Simulation summary

formula; case; functional; remark; free energy of the pre-reaction complex with respect to the isolated reactants at 25 °C [kJ/mol]; free energy of the adduct intermediate relative to the isolated reactants at 25 °C [kJ/mol]; relative Gibbs energy of the post-reaction complex (25 °C, separated reactants as zero) [kJ/mol]
the aqueous oxidation of the Ge-H bond of Ge(GeH3)2F-H (a cluster model of germanium) by HO2⁻; 3 further explicit waters, etchant at 1 mol/L, multistep oxidation; ωB97M-V/C-PCM//B3LYP-D4; this method missed its lab check; 10.7; -22.6; -385.1